Computed values

With scalar-relativistic MP2, we obtain for the selenium–niobium neutral-atom pair in isolation (lowest electronic state found, relative to the separate atoms) (remark: not checked against measurements) an interatomic potential energy U(r) at r = 0.9 Å of 258.5 eV, an interatomic potential energy U(r) at r = 1 Å of 167.7 eV, an interatomic potential energy U(r) at r = 1.1 Å of 109.2 eV, an interatomic potential energy U(r) at r = 1.3 Å of 45.47 eV, an interatomic potential energy U(r) at r = 1.4 Å of 27.93 eV and an interatomic potential energy U(r) at r = 1.5 Å of 16.06 eV.
Calculations on the sulfur–xenon neutral-atom pair in isolation (lowest electronic state found, relative to the separate atoms) with scalar-relativistic Hartree-Fock (remark: not checked against measurements) yield an interatomic potential energy U(r) at r = 2 Å of 4.010 eV, an interatomic potential energy U(r) at r = 2.2 Å of 2.548 eV, an interatomic potential energy U(r) at r = 2.4 Å of 2.088 eV, an interatomic potential energy U(r) at r = 2.6 Å of 1.395 eV, an interatomic potential energy U(r) at r = 2.8 Å of 0.816 eV and an interatomic potential energy U(r) at r = 3 Å of 0.472 eV.
With scalar-relativistic PBE0, we obtain for the iron–niobium neutral-atom pair in isolation (lowest electronic state found, relative to the separate atoms) (remark: not checked against measurements) an interatomic potential energy U(r) at r = 0.6 Å of 962.5 eV, an interatomic potential energy U(r) at r = 0.7 Å of 525.2 eV, an interatomic potential energy U(r) at r = 0.8 Å of 288.1 eV, an interatomic potential energy U(r) at r = 0.9 Å of 162.8 eV, an interatomic potential energy U(r) at r = 1 Å of 93.80 eV and an interatomic potential energy U(r) at r = 1.1 Å of 54.00 eV.
Calculations on a pair of neutral K atoms in vacuum (lowest electronic state found, relative to the separate atoms) with scalar-relativistic ωB97M-V (remark: not checked against measurements) yield an interatomic potential energy U(r) at r = 0.5 Å of 843.8 eV, an interatomic potential energy U(r) at r = 0.6 Å of 518.5 eV, an interatomic potential energy U(r) at r = 0.7 Å of 339.8 eV, an interatomic potential energy U(r) at r = 0.8 Å of 219.8 eV, an interatomic potential energy U(r) at r = 0.9 Å of 143.2 eV and an interatomic potential energy U(r) at r = 1 Å of 97.14 eV.
Calculations on an isolated pair of neutral Ga atoms (lowest electronic state found, relative to the separate atoms) with scalar-relativistic Hartree-Fock (remark: not checked against measurements) yield an interatomic potential energy U(r) at r = 1.2 Å of 41.04 eV, an interatomic potential energy U(r) at r = 1.3 Å of 26.82 eV, an interatomic potential energy U(r) at r = 1.4 Å of 17.76 eV, an interatomic potential energy U(r) at r = 1.5 Å of 11.79 eV, an interatomic potential energy U(r) at r = 1.6 Å of 7.753 eV and an interatomic potential energy U(r) at r = 1.8 Å of 3.093 eV.
With scalar-relativistic ωB97M-V, we obtain for an isolated pair of neutral O and Rb atoms (lowest electronic state found, relative to the separate atoms) (remark: not checked against measurements) an interatomic potential energy U(r) at r = 1.6 Å of 0.563 eV, an interatomic potential energy U(r) at r = 1.8 Å of -1.643 eV and an interatomic potential energy U(r) at r = 2 Å of -2.678 eV.
With scalar-relativistic MP2, we obtain for the oxygen–rhenium neutral-atom pair in isolation (lowest electronic state found, relative to the separate atoms) (remark: not checked against measurements) an interatomic potential energy U(r) at r = 0.2 Å of 9373.1 eV, an interatomic potential energy U(r) at r = 0.3 Å of 3728.1 eV, an interatomic potential energy U(r) at r = 0.35 Å of 2482.0 eV, an interatomic potential energy U(r) at r = 0.4 Å of 1705.9 eV, an interatomic potential energy U(r) at r = 0.45 Å of 1209.7 eV and an interatomic potential energy U(r) at r = 0.5 Å of 877.8 eV.
Calculations on an isolated pair of neutral Sr and Bi atoms (lowest electronic state found, relative to the separate atoms) with scalar-relativistic MP2 (remark: not checked against measurements; lacks spin-orbit coupling, which matters here; less sure, as one determinant describes the pair poorly) yield an interatomic potential energy U(r) at r = 2.6 Å of 0.571 eV and an interatomic potential energy U(r) at r = 2.8 Å of -0.056 eV.
Calculations on the sodium–zirconium neutral-atom pair in isolation (lowest electronic state found, relative to the separate atoms) with scalar-relativistic MP2 (remark: not checked against measurements) yield an interatomic potential energy U(r) at r = 1.3 Å of 27.47 eV, an interatomic potential energy U(r) at r = 1.4 Å of 18.84 eV, an interatomic potential energy U(r) at r = 1.5 Å of 12.88 eV and an interatomic potential energy U(r) at r = 1.6 Å of 8.926 eV.
With scalar-relativistic ωB97M-V, we obtain for an isolated pair of neutral Y and Hg atoms (lowest electronic state found, relative to the separate atoms) (remark: not checked against measurements) an interatomic potential energy U(r) at r = 0.8 Å of 696.7 eV, an interatomic potential energy U(r) at r = 0.9 Å of 426.0 eV, an interatomic potential energy U(r) at r = 1 Å of 266.5 eV, an interatomic potential energy U(r) at r = 1.1 Å of 171.1 eV, an interatomic potential energy U(r) at r = 1.2 Å of 112.4 eV and an interatomic potential energy U(r) at r = 1.3 Å of 75.05 eV.
Calculations on the helium–gallium neutral-atom pair in isolation (lowest electronic state found, relative to the separate atoms) with scalar-relativistic LDA (remark: not checked against measurements) yield an interatomic potential energy U(r) at r = 0.7 Å of 51.24 eV, an interatomic potential energy U(r) at r = 0.8 Å of 31.43 eV, an interatomic potential energy U(r) at r = 0.9 Å of 19.52 eV, an interatomic potential energy U(r) at r = 1 Å of 12.33 eV, an interatomic potential energy U(r) at r = 1.1 Å of 7.943 eV and an interatomic potential energy U(r) at r = 1.2 Å of 5.220 eV.
With scalar-relativistic MP2, we obtain for the chlorine–germanium neutral-atom pair in isolation (lowest electronic state found, relative to the separate atoms) (remark: not checked against measurements) an interatomic potential energy U(r) at r = 0.4 Å of 1954.3 eV, an interatomic potential energy U(r) at r = 0.45 Å of 1439.2 eV, an interatomic potential energy U(r) at r = 0.5 Å of 1072.9 eV, an interatomic potential energy U(r) at r = 0.6 Å of 583.0 eV, an interatomic potential energy U(r) at r = 0.7 Å of 334.0 eV and an interatomic potential energy U(r) at r = 0.8 Å of 205.2 eV.
With scalar-relativistic PBE0, we obtain for the zinc–bismuth neutral-atom pair in isolation (lowest electronic state found, relative to the separate atoms) (remark: not checked against measurements) an interatomic potential energy U(r) at r = 0.35 Å of 8666.4 eV, an interatomic potential energy U(r) at r = 0.4 Å of 5972.0 eV, an interatomic potential energy U(r) at r = 0.45 Å of 4231.8 eV, an interatomic potential energy U(r) at r = 0.5 Å of 3030.8 eV, an interatomic potential energy U(r) at r = 0.6 Å of 1602.4 eV and an interatomic potential energy U(r) at r = 0.7 Å of 908.2 eV.
With scalar-relativistic PBE0, we obtain for an isolated pair of neutral Kr and Pb atoms (lowest electronic state found, relative to the separate atoms) (remark: not checked against measurements; lacks spin-orbit coupling, which matters here) an interatomic potential energy U(r) at r = 3 Å of 0.030 eV and an interatomic potential energy U(r) at r = 3.25 Å of -0.038 eV.
Calculations on an isolated pair of neutral Ti and Cs atoms (lowest electronic state found, relative to the separate atoms) with scalar-relativistic PBE0 (remark: not checked against measurements) yield an interatomic potential energy U(r) at r = 1.3 Å of 57.08 eV, an interatomic potential energy U(r) at r = 1.4 Å of 39.70 eV, an interatomic potential energy U(r) at r = 1.5 Å of 27.61 eV, an interatomic potential energy U(r) at r = 1.6 Å of 18.99 eV, an interatomic potential energy U(r) at r = 1.8 Å of 8.834 eV and an interatomic potential energy U(r) at r = 2 Å of 3.958 eV.
With scalar-relativistic PBE0, we obtain for the silicon–zinc neutral-atom pair in isolation (lowest electronic state found, relative to the separate atoms) (remark: not checked against measurements) an interatomic potential energy U(r) at r = 0.5 Å of 818.5 eV, an interatomic potential energy U(r) at r = 0.6 Å of 479.2 eV, an interatomic potential energy U(r) at r = 0.7 Å of 278.3 eV, an interatomic potential energy U(r) at r = 0.8 Å of 161.5 eV, an interatomic potential energy U(r) at r = 0.9 Å of 97.47 eV and an interatomic potential energy U(r) at r = 1 Å of 61.50 eV.